At the optB88-vdW//rev-vdW-DF2 level, Ti(C2H4)CpCl2 adsorbed on Al-terminated γ-TiAl(110) (remark: the same calculation in rev-vdW-DF2 missed its lab check) shows an E_f (vs. Ti(s), CH4(g), HCl(g), H2(g)) of 3.01 eV.

According to optB88-vdW//rev-vdW-DF2, CH2N(CH2)NH2 adsorbed on Ir(111) (remark: the same calculation in rev-vdW-DF2 missed its lab check) has an energy of formation from CH4(g), NH3(g) and H2(g) of 1.94 eV.

At the HSE06 (relaxed in HSE06) level, the fluorine-on-oxygen substitutional defect in amorphous indium-gallium-zinc oxide (In:Ga:Zn molar ratio of 3:1:1) (site: O, original bonds: In 2.12/2.24/2.34/2.37 Å, Fermi level: CBM, reference states: ½F2 and ½O2) (remark: a learned potential made the glass; not checked against measurements; one site in one model; a lower form of another sort isn't counted) shows a defect formation energy E^f[X^q] for q = +1 of -1.32 eV.

According to hybrid DFT (HSE06), a near-interface Si vacancy in SiO2/Si0.75Ge0.25(001) with the Si0.75Ge0.25 strained to match Si (8.9 Å into the Si0.75Ge0.25 from interface 2, at a site bonded to 1 Ge + 3 Si, Fermi level at the VBM of Si0.75Ge0.25, against Si) (remark: one site in one model; not converged with the cell's size; not checked against measurements) has an E^f (q = +1) of 3.87 eV.

According to hybrid DFT (HSE06), an O vacancy near the interface of SiO2 on the polar faces of GaN (4.4 Å into the amorphous SiO2 from interface 1, the Ga face, (0001), of GaN against SiO2, at a site bonded to 2 Si, Fermi level at the VBM of GaN, against O2 molecules) (remark: one site in one model; not checked against measurements) has an E^f (q = 0) of 5.66 eV.

At the HISS level, H_i defect in amorphous In-Ga-Zn oxide, cation ratio In:Ga:Zn = 1:2:1 (site mean, EF set to the CBM, μ = ½E(H2)) (remark: a learned potential made the glass; not checked against measurements) shows a defect formation energy E^f[X^q] for q = +1 of -0.14 eV and an E_f (q = -1, hydride only at q = -1) of 0.47 eV.

According to RPBE//rev-vdW-DF2, CHC adsorbed on Si-terminated ZrSi2(021) (axes c < a < b) (remark: the same calculation in rev-vdW-DF2 missed its lab check) has a reaction energy of formation from gaseous CH4 and gaseous H2 of 3.42 eV.

At the DD-PBE0 level, F on O's site in amorphous In-Zn oxide (In:Zn = 1:1) (at an O site originally bonded to Zn at 1.92 Å, Zn at 1.96 Å, Zn at 2.04 Å, In at 2.21 Å, Fermi level at the conduction band minimum, against ½F2 and ½O2) (remark: a learned potential made the glass; not checked against measurements; one site in one model; includes a lasting rearrangement of the glass) shows a defect formation energy E^f[X^q] for q = +1 of -1.44 eV.